First-principles data

[PBEsol+DMFT at 600 K with a fixed double counting, paramagnetic] NiCo3 (space group #139): paramagnet's gap by DMFT = 0.0 eV, mass enhancement by DMFT = 2.27, electronic heat capacity coefficient γ by DMFT, per formula unit = 62.2 mJ/(mol K²), largest instantaneous local moment along one axis by DMFT = 1.64 μB, paramagnet's largest lasting local moment along one axis by DMFT = 0.86 μB
[r2SCAN] RhMn3N (space group #38): energy of formation = -0.3 eV per atom
[r2SCAN+U] VP2O6 (space group C2/c): shear modulus = 41 GPa, Young's modulus = 102 GPa
[r2SCAN+U] V2SiO4 (space group #74): shear modulus = 94 GPa, Young's modulus = 242 GPa